r²SCAN gives Ir7Y4Ge6 in Im-3m, #229 an yttrium 4d occupation number per atom of 2.1, a barycentre of the filled part of the Y 4d band referenced to the Fermi energy of -3.44 eV, an iridium 5d occupation number per atom of 8.0, a barycentre of the filled part of the Ir 5d band referenced to the Fermi energy of -2.97 eV, a germanium 4s occupation number per atom of 1.3 and a barycentre of the filled part of the Ge 4s band referenced to the Fermi energy of -9.42 eV.
r²SCAN predicts that Ga4Rh5Ba2 in Fmmm, #69 has a barium 5p occupation number per atom of 5.9, a barycentre of the filled part of the Ba 5p band referenced to the Fermi energy of -13.15 eV, a rhodium 4d occupation number per atom of 8.5, a barycentre of the filled part of the Rh 4d band referenced to the Fermi energy of -2.04 eV, a gallium 4s occupation number per atom of 1.3 and a barycentre of the filled part of the Ga 4s band referenced to the Fermi energy of -6.58 eV.
r²SCAN gives Zn2HgS3 in Fdd2, #43 a mercury 5d occupation number per atom of 10, a DOS-weighted average of E − E_VBM over occupied Hg 5d states of -6.30 eV, a zinc 3d occupation number per atom of 10, a DOS-weighted average of E − E_VBM over occupied Zn 3d states of -6.25 eV, a sulfur 3p occupation number per atom of 5.2 and a DOS-weighted average of E − E_VBM over occupied S 3p states of -2.66 eV.
r²SCAN predicts that Nb3V3Ir2 in Pmm2 has a niobium 4d occupation number per atom of 4.3, a barycentre of the filled part of the Nb 4d band referenced to the Fermi energy of -2.64 eV, a vanadium 3d occupation number per atom of 3.9, a barycentre of the filled part of the V 3d band referenced to the Fermi energy of -1.78 eV, an iridium 5d occupation number per atom of 7.8 and a barycentre of the filled part of the Ir 5d band referenced to the Fermi energy of -3.77 eV.
r²SCAN predicts that RhLaF6 in R-3, #148 has a lanthanum 5d occupation number per atom of 0.8, a DOS-weighted average of E − E_VBM over occupied La 5d states of -4.73 eV, a lanthanum 4f occupation number per atom of 0.2, a DOS-weighted average of E − E_VBM over occupied La 4f states of -3.84 eV, a rhodium 4d occupation number per atom of 7.0 and a DOS-weighted average of E − E_VBM over occupied Rh 4d states of -1.73 eV.
r2SCAN+rVV10 gives InSbF4 in P21/c an indium 5s occupation number per atom of 1.8, a DOS-weighted average of E − E_VBM over occupied In 5s states of -1.49 eV, an indium 5p occupation number per atom of 0.6, a DOS-weighted average of E − E_VBM over occupied In 5p states of -3.69 eV, an antimony 5s occupation number per atom of 1.6 and a DOS-weighted average of E − E_VBM over occupied Sb 5s states of -6.58 eV.
r2SCAN+rVV10 gives ZnGaSnSb3 in Imm2 a zinc 3d occupation number per atom of 10, a barycentre of the filled part of the Zn 3d band referenced to the Fermi energy of -7.33 eV, a gallium 4s occupation number per atom of 1.2, a barycentre of the filled part of the Ga 4s band referenced to the Fermi energy of -7.22 eV, a gallium 4p occupation number per atom of 2.0 and a tin 5s occupation number per atom of 1.4.
r²SCAN gives TaNb14Mo in P4/mmm a tantalum 5d occupation number per atom of 3.9, a barycentre of the filled part of the Ta 5d band referenced to the Fermi energy of -1.66 eV, a niobium 4d occupation number per atom of 4.2, a barycentre of the filled part of the Nb 4d band referenced to the Fermi energy of -1.68 eV, a molybdenum 4d occupation number per atom of 5.3 and a barycentre of the filled part of the Mo 4d band referenced to the Fermi energy of -1.86 eV.